First-principles data

Q: What does DD-PBE0 on HSE06 geometries give for Rh_Ga in GaN (gallium nitride) (charge -1, spin 3/2, about C3v symmetry, nucleus: Ga with 4 N at 1.93 to 1.95 Å, 6.38 Å from the atom with the most spin, mean of 6 alike) (remark: the isotropic part lacks core polarization)?
A: The isotropic hf interaction constant a of ⁶⁹Ga is 2.38 MHz and the dipolar hyperfine coupling T(⁶⁹Ga) (A∥ = A_iso + 2T) is 0.16 MHz.

Q: What does DD-PBE0 on HSE06 geometries give for Fe_Ga–Si_Ga in β-gallium oxide [C2/m] (charge +1, spin 5/2, on the Ga site with 4 O at a mean 1.84 Å and the Ga site with 6 O at a mean 2.00 Å, about Cs symmetry, nucleus: Ga with 4 O at 1.83 to 1.86 Å, 3.28 Å from the atom with the most spin, mean of 2 alike) (remark: the isotropic part lacks core polarization)?
A: The isotropic hf interaction constant a of ⁶⁹Ga is 4.42 MHz and the dipolar hyperfine coupling T(⁶⁹Ga) (A∥ = A_iso + 2T) is 0.74 MHz.